First-principles data

* AuAg6Zn2, (110) slab, approximately 11 Å thick, indexed in the ordered unit cell, with Cu on the outermost Ag sites: LDA calculated band-gap energy 0.0 eV
* Ni2Cu(010) (C2/c), slab thickness = 8.6 Å: EAM (force field) surface energy 2.9 J m⁻²
* Ir3InAl2(110) (P4/mmm), slab thickness = 8.4 Å: PBEsol surface energy 2.1 J m⁻²
* Nb2Mo3S7Se3 (Cm), free-standing 2D crystal, 2 ML: r2SCAN+rVV10 (remark: doubtful) WF 6.0 eV
* Hf5S3Se5Te2 (P3m1), Br substituting for Se (site 2 of 5), 1 in 15: r2SCAN+D3(BJ) density of states within about 0.4 eV of the Fermi energy 0.218 states/eV per atom
* Zr4AlAs(101) (P4/mcc), slab thickness = 8.4 Å: r2SCAN calculated band-gap energy 0.0 eV
* Ta3W4Cr (P4/mmm), (110) surface, 11.1 Å film: r2SCAN avg. NN distance r_NN 2.668 Å, geometric slab thickness excluding atomic radii 9.082 Å, shortest interatomic distance 2.461 Å
* eta-Ti3N2(11-20) (R-3m), slab thickness = 6.0 Å: LDA calculated band-gap energy 0.0 eV
* LaRuNiGa2 (P4/nmm), (100) surface, 4.3 Å film: HSE06 calculated band-gap energy 0.0 eV
* V5Mo4 (I4/mmm), (110) surface, 12.9 Å film: r2SCAN avg. NN distance r_NN 2.591 Å, geometric slab thickness excluding atomic radii 10.83 Å, shortest interatomic distance 2.562 Å
* CdMn2Br6 (P-31m): LAK (remark: doubtful: it includes the strain energy of another functional's geometry) formation enthalpy -1.4 eV atom⁻¹
* Ba3Sr2Ca (Cmmm): PET-OMAD-S (machine-learned potential) (remark: without LO-TO splitting) maximum zone-center phonon frequency (no LO-TO splitting) 121 cm-1
* ZrNiAuAl (P-3m1), (10-10) surface, 11.0 Å film: HISS+SOC WF 3.8 eV
* RaSrBr4 (R-3m), yttrium on the strontium site (Y_Sr), 1 in every 4 substituted: HSE06 (remark: doubtful: the run may have ended in a false, metastable or unconverged electronic or spin state) calculated largest energy gap near the Fermi level 4.465 eV, calculated gap between the highest occupied and lowest unoccupied levels 0.504 eV
* Pt2Cu2Al (R-3m), neutral copper vacancy defect (Vac_Cu), 35 atoms per supercell: HSEsol density of states within about 0.4 eV of the Fermi energy 0.427 states/eV per atom
* YCo2Ge2 (I4/mmm): HSE06 density of states within about 0.2 eV of the Fermi energy 0.235 states/eV per atom